DFT results

Task: estimate the DFT-PBEsol result for HgZn4SSe4 (R3m, rhombohedral) (remark: without LO-TO splitting).
Answer: highest optical phonon frequency at Γ 313 cm⁻¹

Q: What does DFT-PBEsol give for BaCd4La (F-43m, cubic)?
A: The ρ(300 K) is 43.5 uOhm cm.

Q: What does mBEEF give for baddeleyite-type TiO2 (P21/c) (+1.5% shear strain between [100] and [010])?
A: The energy difference ΔE with respect to the unstrained lattice is 0.741 meV per atom and the shear stress is 1.640 GPa.

Q: What does DFT-r2SCAN give for Rb4HCl2Br (P2/m) (-1% uniaxial strain along [100])?
A: The lowest optical-branch frequency at the BZ center (negative for an imaginary mode) is 36.20 cm⁻¹.

Q: What does DFT-r2SCAN give for metacinnabar (HgS) (applied [110]–[001] shear of +2.4%)?
A: The energy difference ΔE with respect to the unstrained lattice is 1.034 meV per atom and the shear stress is 0.541 GPa.

Q: What does DFT (LDA) give for GaAl3P4 (P3m1, trigonal)?
A: The volume is 19.9 Å³/atom.

Q: What does DFT-r2SCAN give for In7P2As2Sb3 (R3m, rhombohedral) (+2.4% strain applied along the [0001] axis)?
A: The volume is 30.9 Å³/atom.

Q: What does PET-OMat-S (machine-learned potential) give for Zn3Al2O6 (R3m, rhombohedral)?
A: The volume is 10.9 Å³/atom.

Task: estimate the DFT-r2SCAN result for Cs2SrH4 (I4/mmm, tetragonal).
Answer: hole effective mass (harmonic mean over directions) 1.276 m_e

Q: What does DFT-r2SCAN give for Sc2HfCu (P4/mmm)?
A: The in-plane ρ_0 × λ (⊥ c) is 9.743 10⁻¹⁶ Ω m² and the product of resistivity and electron mean free path along the c direction is 18.61 10⁻¹⁶ Ω m².

Task: estimate the MACE-MPA-0 (machine-learned potential) result for SrLaO4 (Cm).
Answer: formation energy per atom -2.57 eV per atom

Task: estimate the DD-r2SCANH result for BeMgCd2Te4 (P-42m, tetragonal) ((001) biaxial strain, ε = +1.6%).
Answer: computed E_gap 2.71 eV

Task: estimate the PBEsol+DMFT result for Ta2VPt (P4/mmm, tetragonal).
Answer: maximum PM-phase persistent d-shell moment 0.196 μB, instantaneous d-shell moment (maximum over sites) 1.770 μB and ratio of the quasiparticle effective mass to the band mass 1.088

Task: estimate the r2SCAN+rVV10 result for InAl3N3Sb (P3m1, trigonal).
Answer: formation energy per atom -1.08 eV per atom

Task: estimate the optB88-vdW result for SnSiS4 (I-4) (remark: doubtful: it relaxed to a cell whose proportions differ from the given one's by over 8%).
Answer: average electron effective mass 0.71 m_e

Task: estimate the DFT-PBEsol result for Ta3Ti2CN4 (P3m1, trigonal).
Answer: incompressibility 308 GPa